Calculated properties

With RPBE//r2SCAN+rVV10, we obtain for the reaction Bi(CH3)3(g) → Bi(CH3)2* + CH3* (dissociative adsorption) at the two atoms of one dimer (bare As and bare As) on bare (001) face of GaAs with the β-type centered (4×4) reconstruction (middle dimer in its block, cell area 1.28 nm²) (remark: r2SCAN+rVV10 missed its lab check on barriers) a forward reaction barrier from the adsorbed state of 2.11 eV, a transition-state energy relative to the separated reactants of 2.28 eV, a barrier for the reverse reaction of 2.09 eV and an energetic span of the reaction path (largest rise from any state to a later one) of 2.28 eV. Calculations on the etch step (*Ge)(*Si)Ge(OH)2 + H2O(g) → (*Si)Ge(OH)3 + *GeH (H2O breaking the Ge-Ge back bond; once the site has reacted with 1 H2O) on Si0.5Ge0.5(100)-(2×1), with one H on each dimer atom (at the Ge that starts bonded to O at 1.79, O at 1.80, Si at 2.40 and Ge at 2.44 Å, whose 2.44 Å bond breaks, 1.22 nm² cell) with HSE06-D3(BJ)//r2SCAN+rVV10 (remark: r2SCAN+rVV10 missed its lab check on barriers; one random arrangement of the alloy) yield a ΔE‡ relative to the adsorbed reactants of 1.78 eV, a transition-state energy relative to the separated reactants of 1.31 eV and a reverse activation barrier of 0.93 eV.